Computed values

r2SCAN+rVV10 run on trigonal lead magnesium iodide (PbMg2I6) [P-31m] finished: calculated minimum direct band gap = 3.45 eV
HSE06 run on trigonal lead bismuth oxide (PbBi2O6) [P-31m] finished: calculated minimum direct band gap = 1.81 eV
r²SCAN run on rhombohedral RbNaB2O4 [R32] finished: density ρ = 2.86 g/cc, decomposition energy (negative if stable) = 64 meV atom⁻¹, energy of cohesion = 5.57 eV/atom
r2SCAN+D4 run on triclinic GdIBrCl [P-1] finished: largest atom-resolved magnetic moment = 6.95 μ_B, net magnetization = 0.00 T, energy change from FM to the most stable non-FM ordering = -2 meV per magnetic atom
r²SCAN run on rhombohedral Ba2CuO2Br [R-3m] finished: compression modulus = 45 GPa
RPBE run on HfIrPd2 [P4/mmm], (111) surface finished: Ead of C using RPBE = 1.88 eV
r²SCAN run on tetragonal Th2Rh2Pb intermetallic [P4/mbm] finished: E_form = -0.89 eV/atom
VASP (PBE+U) run on strontium defect in Al8Ga28N36 finished: level position in the gap, Et − E_VBM = 1.124 eV, energy barrier for hole capture = 0.211 eV, log10 hole capture coefficient = -8.04 cm³/s, emission energy = 2.08 eV